Within PBEsol, ferroelectric orthorhombic (Pca2_1) Hf₀.₅Zr₀.₅O₂ with 1.56% uncompensated oxygen vacancies (per O site) (polar-phase (001) in-plane lattice, ε_∥ = -2%, this phase in its lowest-energy epitaxial orientation, single quasirandom Hf₁₆Zr₁₆O₆₃ supercell) (remark: not checked against measurements) is found to have an energy relative to the polar Pca21 film of -21.3 meV per formula unit. The reaction AsH3(g) → AsH2* + H* (dissociative adsorption) at the two atoms of one dimer (bare Ge and bare Ge) on clean 2×1-reconstructed Si(001) with two top layers of Ge (2.36 nm² slab cell) was studied in RPBE//r²SCAN+rVV10 (remark: not checked against measurements), where its adsorption energy before reaction (negative if bound) equals -0.18 eV and its reaction energy (from the separated reactants to the product) equals -0.95 eV. Within binary-encounter-Bethe (BEB) theory on Hartree-Fock orbitals with an ωB97M-V threshold, gaseous Sn(SiH3) (name: (silyl)tin) (remark: not checked against measurements) is found to have an electron-impact ionization rate coefficient (Maxwellian electrons, kT = 2 eV) of 1.3e-15 m³/s, an electron-impact ionization rate coefficient (Maxwellian electrons, kT = 3 eV) of 6.6e-15 m³/s, an electron-impact ionization rate coefficient (Maxwellian electrons, kT = 5 eV) of 2.8e-14 m³/s and an electron-impact ionization rate coefficient (Maxwellian electrons, kT = 10 eV) of 1e-13 m³/s. Within HSE06 on r²SCAN geometries, a Zn atom (bonded to 4 O at 1.91 to 2.01 Å) in low-density amorphous InGaZnO₄ (5.24 g/cm³) (non-defective cell, melt-quench realization 7) (remark: such values missed their lab check; a learned potential made the glass) is found to have a quadrupole coupling C_Q of ⁶⁷Zn of 28.9 MHz. the gas-phase dissociation GeMe2(tBu) → GeMe(tBu) + CH3 was studied in r²SCAN-D4//ωB97X-D3(BJ) (remark: not checked against measurements), where its bond dissociation energy at 0 K equals 2.13 eV. A C-for-Zn substitution in ZnTe (F4̄3m) was studied in DD-RSH-CAM, where its distance from the C atom to its nearest neighbour, Te (charge +2) equals 2.24 Å, its displacement of the C atom from the lattice site (charge +2) equals 0.03 Å, its distance from the C atom to its nearest neighbour, Te (charge +1) equals 2.30 Å, its displacement of the C atom from the lattice site (charge +1) equals 0.02 Å, its distance from the C atom to its nearest neighbour, Te (charge 0) equals 2.36 Å and its displacement of the C atom from the lattice site (charge 0) equals 0.08 Å. an isolated neutral Ti–La atom pair (lowest electronic state found, positive when La carries the partial positive charge) was studied in scalar-relativistic r²SCAN, where its dipole moment (1.3 Å apart) equals 0.94 D, its dipole moment (1.4 Å apart) equals 1.10 D, its dipole moment (1.5 Å apart) equals 0.93 D, its dipole moment (1.6 Å apart) equals 0.36 D, its dipole moment (1.8 Å apart) equals 0.70 D and its dipole moment (2 Å apart) equals 1.98 D. the gas-phase reaction [AlH3]2 → 2 AlH3 was studied in a collision-limit estimate on ωB97M(2)//PBE0-D3(BJ) (remark: not checked against measurements), where its log10 of an upper bound on the high-pressure rate constant in s⁻¹ (200 °C) equals 1.3, its log10 of an upper bound on the high-pressure rate constant in s⁻¹ (300 °C) equals 3.9 and its log10 of an upper bound on the high-pressure rate constant in s⁻¹ (400 °C) equals 5.8. Within harmonic transition-state theory on r²SCAN+rVV10//rev-vdW-DF2, the reaction of adsorbed Al(CH₃)₂ with adsorbed Ti(CH₃)Cl₃ to give adsorbed Al(CH₃)₂Cl and adsorbed Ti(CH₃)Cl₂ on Al-terminated γ-TiAl(110) (remark: the same calculation in rev-vdW-DF2 missed its lab check on barriers; the energy of spin polarization is rev-vdW-DF2's; only an estimate, as no saddle converged; the slab's lower magnetic state isn't used) is found to have a log10 of the forward rate constant in s⁻¹ (200 °C, per site at unit coverages) of 7.8, a log10 of the forward rate constant in s⁻¹ (300 °C, per site at unit coverages) of 8.5, a log10 of the forward rate constant in s⁻¹ (400 °C, per site at unit coverages) of 9.0 and a log10 of the backward rate constant in s⁻¹ (300 °C, per site at unit coverages) of 9.6. Within r2SCAN, vacancy-compensated Sr-doped Pca2₁ ZrO₂, Sr on 3.12% of cation sites and vacancies on 1.56% of O sites (biaxially strained (0%) (111) film, one Zr₃₁SrO₆₃ special quasi-random supercell, monodomain state, direction 1 the long axis and direction 3 the polar axis, with P measured from fluorite) (remark: not checked against measurements) is found to have an elastic constant C44 of 82 GPa, an elastic constant C55 of 76 GPa and an elastic constant C66 of 108 GPa. substrate-free 1L 2H-MoS₂ containing an intralayer B interstitial was studied in dielectric-dependent range-separated hybrid r²SCAN, where its highest stable charge equals 1 e and its lowest stable charge equals -1 e. A Ta-for-Si substitution in β-Si₃N₄ (total spin moment of 0 μB in the +1 charge state and 1 μB in the 0 charge state) was studied in DD-r²SCAN (remark: such values missed their lab check), where its relaxation energy (charge +1, from the geometry of charge 0) equals 0.79 eV, its Huang Rhys factor (charge +1, from the geometry of charge 0) equals 16, its effective phonon energy (charge +1, along the +1/0 configuration coordinate) equals 40 meV, its relaxation energy (charge 0, from the geometry of charge +1) equals 0.76 eV, its Huang Rhys factor (charge 0, from the geometry of charge +1) equals 16 and its effective phonon energy (charge 0, along the +1/0 configuration coordinate) equals 39 meV.